{"compound": "ordered CdS₀.₅Se₀.₅", "space_group": "No. 160", "system": "biaxially strained by +1.5% in the (0001) plane", "method": "PBEsol", "unit-cell edge length a [angstrom]": 4.276, "length of lattice vector c [angstrom]": 20.40, "ρ_calc [g cm⁻³]": 5.181, "average nearest-neighbor distance [angstrom]": 2.565, "min. S–1NN distance [angstrom]": 2.531, "maximum first-shell S–neighbour separation r_max [angstrom]": 2.572}
{"compound": "Mn₂SbP₄", "space_group": "No. 62", "method": "PBE", "unit-cell edge length a [angstrom]": 15.21, "b lattice parameter [angstrom]": 3.455, "length of lattice vector c [angstrom]": 7.984}
{"compound": "ReMoO₆", "space_group": "No. 123", "method": "PET-OMat-S (machine-learned potential)", "V/N [Å^3/atom]": 13.8}
{"compound": "monoclinic LaTaO4", "space_group": "P21/c", "system": "+1% uniaxial strain along [010]", "method": "r2SCAN", "calculated min. direct gap [eV]": 4.033}
{"compound": "PbSi5C2Ge4", "space_group": "Cm", "method": "PBEsol", "remark": "doubtful: it includes the strain energy of another functional's geometry", "enthalpy of formation [eV per atom]": 0.31}
{"compound": "NaGaSSe", "system": "nanosheet", "method": "PW91", "calculated electronic band gap [eV]": 0.00}
{"compound": "NbW₂Mo", "space_group": "No. 6", "system": "+1.5% axial strain along [100] at fixed cross-section", "method": "r2SCAN", "average DOS within approximately ±0.2 eV of the Fermi level [states/eV per atom]": 0.387, "average vF [10⁵ m/s]": 7.692, "strain energy [meV/atom]": 3.987, "uniaxial stress (+ tensile, − compressive) [GPa]": 5.521}
{"compound": "InAl₂P₃", "space_group": "No. 25", "system": "ε_[010] = +1%, uniaxial", "method": "r2SCAN", "unit-cell edge length a [angstrom]": 3.963, "b lattice parameter [angstrom]": 12.03, "length of lattice vector c [angstrom]": 5.579, "ρ_calc [g cm⁻³]": 3.267, "average nearest-neighbor distance [angstrom]": 2.402, "min. P–1NN distance [angstrom]": 2.367}